Sn4Ge3Si3 (R3m) by PBE → bulk elastic modulus 50 GPa
PdPt3Ge2Si2 (Pm) by PET-OMAD-S (machine-learned potential) → bulk elastic modulus 166 GPa
metacinnabar (HgS) by WC → bulk elastic modulus 60 GPa [experiment: HgS (α (cinnabar), P3121): bulk modulus 19.4 GPa (298 K)]
MoW2Se9 (Cmmm) by PET-OMAD-S (machine-learned potential) → bulk elastic modulus 61 GPa
HgPdMgCa2 (Imm2) by PET-OMat-S (machine-learned potential) → bulk elastic modulus 42 GPa
Cd2BaSb2 (P-3m1) by PBE → bulk elastic modulus 42 GPa
W2Nb (Fmmm) by CHGNet 0.3.0 (machine-learned potential) → bulk elastic modulus 286 GPa
SnO2 (R32) by rigid-ion Morse (force field) → bulk elastic modulus 30 GPa [experiment: SnO2 (cassiterite (rutile structure), P42/mnm): bulk modulus 212.3 GPa (298 K, adiabatic)]